Calculated properties

We ran HISS on Ti4VMo [Amm2] (remark: doubtful: the cell and its end members may not have kept one structure) and found that its enthalpy of mixing ΔH_mix from the Cmmm end members V5Mo and Ti5Mo is 95.45 meV/atom. We ran r2SCAN+SOC on TiV4Mo [Cmmm, #65] (remark: doubtful: it includes the strain energy of another functional's geometry) and found that its enthalpy of mixing ΔH_mix from the Cmmm end members V5Mo and Ti5Mo is 19.68 meV/atom.